Computed values

Co₂Ni₆Pd(001) surface in C2/m, 21.3 Å film by HSE06 hybrid DFT => electronic density of states near the Fermi level (within about 0.2 eV) 0.241 states/eV per atom, spin polarisation near the Fermi level -13.24 %, max. atomic spin moment m_s 2.211 Bohr magnetons
Cu₃Sr₃Zn₈ in Immm by DFT (PBEsol) => E_f -0.14 eV per atom
PtSi₂Zr(001) surface in Cmcm, 5.9 Å film by HISS (remark: doubtful: it includes the strain energy of another functional's geometry) => surface energy γ 1.79 J/m2
orthorhombic BeSiN2 in Pna21, (010) surface, 8.6 Å film by HSE06 hybrid DFT => EA 2.35 eV
Mg₃Rh₄Ti in P4/mmm, Cu_Rh, 1 in 16 by r2SCAN meta-GGA => substitution energy E_sub 0.86 eV
Au₂Nb₂V in I4/mmm, Mn_V, 1 in 5 by r2SCAN meta-GGA => substitution energy E_sub 0.72 eV
Br₆Ge₂Pb in C2/m, 2D sheet, 3 layers by r2SCAN meta-GGA => ionization potential 6.72 eV
Ge₅Sn in Cm by r2SCAN meta-GGA => cell length a 7.105 Å, b-axis length 12.33 Å, length of lattice vector c 6.752 Å